compound  symmetry  system  method  remark  formation energy [eV]
Si3GeSn2  P1  neutral vacant Sn site (site 3 of 4), 24-atom supercell, referenced to the pure elements  LAK  doubtful: it includes the strain energy of another functional's geometry  1.96
Zn5MgO6  Cm  neutral interstitial H, 24-atom supercell, referenced to the pure elements  DFT (PBE)  -  1.41
YAgCs2Br6  Fm-3m  neutral vacant Br site, 30-atom supercell, referenced to the pure elements  DFT (PBEsol)  -  3.48
HgZnSeTe  Pmm2  neutral vacant Te site, biaxially strained by +0.5% in the (100) plane (tetragonal {100}), cell of 32 atoms, relative to the elemental phases  vdW-DF-cx  doubtful: it includes the strain energy of another functional's geometry  1.97
Cd2SeTe  P-4m2  neutral antisite Cd on the Te sublattice, 32-atom supercell, referenced to the pure elements  DFT (PBEsol)  -  2.30
MoSnSrO6  P312  neutral Sn self-interstitial, 27-atom supercell, referenced to the pure elements  DFT (PBEsol)  -  1.46
wurtzite SnC  -  neutral interstitial O, in the tin-rich limit, using a cell of 36 atoms  MACE-MPA-0 (machine-learned potential)  -  -0.57
MoW3Si8  P2/m  neutral vacant Si site (site 3 of 4), 24-atom supercell, referenced to the pure elements  DFT (PBE)  doubtful: it includes the strain energy of another functional's geometry  2.55
Ga2NiS4  C2/m  neutral vacant S site (4-fold site), 28-atom supercell, referenced to the pure elements  rev-vdW-DF2  -  1.59
ReMo3Te8  Pmm2  neutral antisite Mo on the Te sublattice (site 4 of 4), 24-atom supercell, referenced to the pure elements  rVV10  -  3.89
cubic CdRbF3  -  neutral vacant Rb site, 40-atom supercell, referenced to the pure elements  PET-OMat-S (machine-learned potential)  -  4.88
Be5CdO6  Cm  neutral Be vacancy (site 3 of 5), 36-atom cell, from the pure elements  MACE-MPA-0 (machine-learned potential)  -  6.83
AlGa3In4N8  Cm  neutral vacant N site (site 2 of 8), 32-atom supercell, referenced to the pure elements  PET-OMat-S (machine-learned potential)  -  0.74
HgMgS2  R3m  neutral vacant Mg site, 28-atom supercell, referenced to the pure elements  DFT (PBEsol)  -  5.45
NiPtSi2  P4mm  neutral vacant Pt site, 32-atom supercell, referenced to the pure elements  WC  doubtful: it includes the strain energy of another functional's geometry  1.85
Ti3Sr2BaO9  Cmmm  neutral vacant O site (site 2 of 4), 30-atom supercell, referenced to the pure elements  MACE-MPA-0 (machine-learned potential)  -  5.06